AM05 run on Y3AlO6 (space group R3) (remark: doubtful) finished: orientationally averaged effective hole mass (harmonic average) = 2.157 m_e
DFT (PBEsol) run on AgCuSbO3 (space group Pc) (remark: doubtful) finished: orientationally averaged effective hole mass (harmonic average) = 2.888 m_e